Relaxed structures from a DFT study of the ligand transfer F* + BCl3 → Cl* + BFCl2, which hands Cl to a top La atom (originally bonded to 9 F) on LaF3(0001)

They can include metastable forms and reference structures, such as a clean host or a free molecule. Learned potentials proposed many of the starting structures, and made any amorphous part.

A slab (BCl3F81La27), relaxed in r2SCAN+rVV10 with the first 24 atoms held:
112
Lattice="12.3864 0 0 6.1932 10.727 0 0 0 27.5" pbc="T T F"
F 9.851 0.834 6.003
F 6.738 0.966 6.004
F 1.99 1.778 6.003
F 3.66 4.408 6.004
F 12.938 4.535 6
F 8.18 5.353 6.004
F 9.845 7.982 6
F 6.738 8.114 6.003
F 14.376 8.937 6
F 10.323 3.577 6.57
F 16.513 7.152 6.57
F 10.322 10.725 6.57
F 0 0 7.025
F 6.193 3.575 7.03
F 12.386 7.151 7.018
La 8.314 2.275 7.205
La 4.007 2.389 7.205
La 12.455 2.486 7.204
La 14.505 5.848 7.205
La 10.198 5.968 7.205
La 6.259 6.062 7.205
La 8.312 9.424 7.204
La 16.392 9.543 7.204
La 12.455 9.638 7.205
F 2.062 3.572 8.004
F 8.254 7.157 8.01
F 14.456 10.724 8.004
F 2.27 0.892 8.427
F 5.845 1.172 8.421
F 10.476 1.519 8.413
F 8.455 4.467 8.407
F 12.026 4.729 8.421
F 4.284 5.083 8.384
F 14.653 8.054 8.412
F 5.835 8.316 8.411
F 10.477 8.67 8.415
F 8.156 2.111 9.613
F 12.659 2.364 9.616
F 3.954 2.612 9.607
F 14.336 5.688 9.587
F 6.463 5.979 9.596
F 10.146 6.188 9.594
F 8.116 9.305 9.63
F 12.684 9.581 9.617
F 16.382 9.781 9.623
F 4.145 0.006 10.402
F 10.321 3.584 10.434
F 16.503 7.144 10.37
F 6.188 3.565 10.716
F 12.387 7.164 10.72
La 10.3 1.225 10.849
La 12.4 4.729 10.848
La 4.091 4.784 10.779
La 8.284 4.789 10.823
La 6.18 8.281 10.831
La 10.281 8.361 10.831
La 14.488 8.368 10.833
La 6.218 1.147 10.852
La 2.108 1.206 10.871
F 6.201 10.707 10.919
F 8.255 7.17 11.224
F 2.059 3.56 11.252
F 14.469 10.714 11.311
F 14.522 6.212 12.031
F 4.297 2.114 12.087
F 12.115 2.398 12.084
F 8.335 2.628 12.083
F 10.523 5.771 12.055
F 5.897 5.923 12.054
F 16.651 9.206 12.095
F 12.071 9.512 12.093
F 8.504 9.825 12.13
F 3.718 4.476 13.124
F 8.197 5.321 13.155
F 10.131 0.872 13.252
F 6.574 1.01 13.3
F 12.696 4.742 13.299
F 10.124 8.079 13.293
F 6.64 8.255 13.254
F 14.296 8.564 13.281
F 1.959 1.559 13.381
F 10.24 3.57 13.684
F 4.178 7.069 13.702
F 4.142 0.119 13.98
F 6.206 3.588 14.05
La 4.072 2.526 14.447
La 14.569 5.97 14.433
La 8.325 2.292 14.502
La 12.245 2.48 14.518
La 10.257 5.838 14.458
La 6.249 6.01 14.472
La 16.512 9.367 14.488
La 8.397 9.479 14.527
La 12.332 9.574 14.48
F 6.237 10.692 14.567
F 12.391 7.125 14.653
F 14.389 3.622 15.121
F 14.5 10.578 15.056
F 8.315 7.168 15.164
F 8.399 4.467 15.522
F 4.329 4.971 15.504
F 10.315 1.727 15.67
F 11.699 4.509 15.711
F 15.002 7.886 15.7
F 5.675 8.023 15.654
F 10.45 8.897 15.709
F 2.57 0.978 15.933
Cl 5.996 1.36 16.277
F 13.009 1.687 16.863
B 1.796 1.004 17.181
Cl 7.6 9.927 17.489
Cl 2.75 1.813 18.467

A slab (BCl3F81La27), relaxed in r2SCAN+rVV10 with the first 24 atoms held:
112
Lattice="12.3864 0 0 6.1932 10.727 0 0 0 27.5" pbc="T T F"
F 9.851 0.834 6.003
F 6.738 0.966 6.004
F 1.99 1.778 6.003
F 3.66 4.408 6.004
F 12.938 4.535 6
F 8.18 5.353 6.004
F 9.845 7.982 6
F 6.738 8.114 6.003
F 14.376 8.937 6
F 10.323 3.577 6.57
F 16.513 7.152 6.57
F 10.322 10.725 6.57
F 0 0 7.025
F 6.193 3.575 7.03
F 12.386 7.151 7.018
La 8.314 2.275 7.205
La 4.007 2.389 7.205
La 12.455 2.486 7.204
La 14.505 5.848 7.205
La 10.198 5.968 7.205
La 6.259 6.062 7.205
La 8.312 9.424 7.204
La 16.392 9.543 7.204
La 12.455 9.638 7.205
F 14.446 3.574 8.022
F 8.255 7.155 8.022
F 14.455 10.725 8.022
F 2.283 0.905 8.407
F 5.845 1.15 8.42
F 10.457 1.518 8.409
F 8.471 4.482 8.405
F 12.023 4.71 8.402
F 4.267 5.094 8.419
F 14.671 8.067 8.393
F 5.838 8.3 8.409
F 10.455 8.68 8.411
F 8.103 2.154 9.618
F 12.647 2.321 9.607
F 4.008 2.638 9.605
F 14.263 5.752 9.583
F 6.474 5.939 9.611
F 10.216 6.218 9.591
F 8.078 9.336 9.625
F 12.667 9.504 9.602
F 16.422 9.788 9.628
F 10.312 3.575 10.348
F 4.127 7.13 10.326
F 4.139 0.013 10.352
La 2.111 1.2 10.838
La 10.295 1.236 10.849
La 12.365 4.732 10.816
La 8.3 4.782 10.826
La 6.167 8.285 10.836
La 14.496 8.346 10.803
La 10.29 8.384 10.839
La 6.192 1.156 10.866
F 6.195 3.582 10.936
La 4.096 4.783 10.859
F 12.382 7.16 10.954
F 6.19 10.714 11.041
F 14.433 3.576 11.248
F 8.254 7.17 11.252
F 14.466 10.712 11.302
F 10.394 5.682 12.024
F 14.661 6.149 12.01
F 4.202 2.127 12.068
F 12.102 2.522 12.062
F 8.425 2.585 12.096
F 5.882 6.032 12.089
F 16.559 9.136 12.095
F 12.085 9.637 12.053
F 8.548 9.771 12.1
F 10.364 0.863 13.234
F 8.113 5.167 13.201
F 14.143 8.384 13.217
F 6.478 1.206 13.3
F 1.849 1.437 13.266
F 3.859 4.492 13.298
F 12.602 4.92 13.254
F 10.29 8.063 13.277
F 6.542 8.405 13.274
F 10.258 3.537 13.682
F 4.185 0.072 13.793
F 4.178 7.078 13.808
La 10.288 5.811 14.438
La 14.453 6.059 14.389
La 12.328 9.55 14.449
La 4.01 2.353 14.499
La 8.296 2.365 14.53
La 12.242 2.433 14.475
F 6.134 3.663 14.504
La 6.289 6.092 14.513
La 16.563 9.388 14.483
La 8.415 9.62 14.509
F 14.529 10.628 14.76
F 6.22 10.718 14.837
F 12.337 7.134 14.875
F 14.349 3.644 14.956
F 8.344 7.218 15.039
F 8.605 4.493 15.587
F 14.919 8.041 15.629
F 2.515 0.918 15.692
F 10.298 1.725 15.674
F 11.754 4.44 15.673
F 4.103 5.331 15.75
F 5.738 8.09 15.711
F 10.388 9.009 15.699
Cl 6.055 1.103 16.275
F 4.067 3.398 16.917
B 4.235 4.762 17.104
Cl 5.987 5.161 17.567
Cl 15.327 5.494 18.128
